## MoPt<sub>2</sub>Si<sub>3</sub> in Pmc2<sub>1</sub>, no. 26, -1% equibiaxial strain in (001)
PET-OMAD-S (machine-learned potential) results
E(ε) − E(0): 3.298 meV per atom
mean in-plane stress σ<sub>∥</sub> (positive = tensile): -3.743 GPa

## WMoIrPt in Pmm2, no. 25, under uniaxial strain of +2% in the [001] direction
r2SCAN results
remark: doubtful
E(ε) − E(0): 8.812 meV per atom